First-principles data

Pb5Se4Te in C2/m
functional: HSE06 hybrid DFT
remark: doubtful: it includes the strain energy of another functional's geometry
formation energy: -0.57 eV/atom

Sr2PdPtSn6 in Amm2
functional: HSE06 hybrid DFT
formation energy: -0.65 eV/atom

ThK₂I₂Br₄ in C2/m, No. 12
functional: LAK
remark: doubtful: it includes the strain energy of another functional's geometry
formation energy: -2.03 eV/atom

Mg2Cd2Hg2Te3S3 in C2
functional: DFT (PBEsol)
formation energy: -0.58 eV/atom

Cu₄TiMg in F-43m, No. 216
functional: optPBE-vdW
formation energy: -0.07 eV/atom

RbSiH₂ in C2, No. 5
functional: PET-OMAD-S (machine-learned potential)
formation energy: -0.13 eV/atom

Al₂Cl₂IBr₃ in P1, No. 1
functional: r²SCAN+D4
remark: doubtful: it includes the strain energy of another functional's geometry
formation energy: -1.47 eV/atom

HfNb2Rh6Zn3 in Immm
functional: DFT (PBEsol)
formation energy: -0.59 eV/atom

SnBaSSe in Pmm2, No. 25
functional: HSE06 hybrid DFT
formation energy: -1.32 eV/atom

Ni₂NbSi₂ in I4/mmm, No. 139
functional: r2SCAN meta-GGA
formation energy: -0.61 eV/atom

Cu3TaSe2Te2 in Cmm2
functional: MS2
remark: doubtful: it includes the strain energy of another functional's geometry
formation energy: -0.34 eV/atom

VMgO₂ in C2/m, No. 12
functional: WC
remark: doubtful: it includes the strain energy of another functional's geometry
formation energy: -2.23 eV/atom

Y₂C in Cmcm, No. 63
functional: r2SCAN meta-GGA
formation energy: -0.39 eV/atom

HfTe in P63mc
functional: RPA@r²SCAN
formation energy: -0.24 eV/atom

Pd5Ge in R32
functional: DFT (PBEsol)
formation energy: -0.26 eV/atom

SrPbCu2Sb2 in P-3m1
functional: HSE06 hybrid DFT
formation energy: -0.42 eV/atom

PtNiH₆ in R-3, No. 148
functional: SevenNet-l3i5 (machine-learned potential)
formation energy: 0.20 eV/atom

Cu₂CaSiP in I4mm, No. 107
functional: r2SCAN meta-GGA
formation energy: -0.60 eV/atom

AgCuSrGeS₃Se in P1, No. 1
functional: HSE06 hybrid DFT
formation energy: -0.87 eV/atom

BiO₂ in C2/c, No. 15
functional: DFT (PBEsol)
formation energy: -1.06 eV/atom

Ag₄KCsRb₂Te₄ in C2/m, No. 12
functional: DFT (PBEsol)
formation energy: -0.61 eV/atom

NbCsS₂ in P-6m2, No. 187
functional: PET-MAD-S 1.6 (machine-learned potential)
formation energy: -1.32 eV/atom

Sc₃Sb₂Se in P-3m1, No. 164
functional: WC
formation energy: -1.25 eV/atom

Hg3CdSe2Te2 in R3m
functional: DFT (PBEsol)
formation energy: -0.24 eV/atom

PbZn3SeTe3 in Pmm2
functional: DFT (PBEsol)
formation energy: -0.33 eV/atom

InAg₂Ti in P2/m, No. 10
functional: r2SCAN meta-GGA
formation energy: 0.02 eV/atom

Ga₂Na₂STe₃ in P3m1, No. 156
functional: PET-OMAD-S (machine-learned potential)
remark: doubtful: it includes the strain energy of another functional's geometry
formation energy: -0.13 eV/atom

K2ThI6 in P-31m
functional: rVV10
formation energy: -1.68 eV/atom

HgCd₅Se₄Te₂ in P3m1, No. 156
functional: PBEsol+D3
remark: doubtful: it includes the strain energy of another functional's geometry
formation energy: -0.38 eV/atom

RuScK₂O₆ in Fm-3m, No. 225
functional: r²SCAN+rVV10
remark: doubtful: it includes the strain energy of another functional's geometry
formation energy: -2.03 eV/atom

Zn₂Cs₂AsSb in P-6m2, No. 187
functional: WC
formation energy: -0.40 eV/atom

ZnHgCdTe₃ in Pmm2, No. 25
functional: DFT (PBEsol)
formation energy: -0.30 eV/atom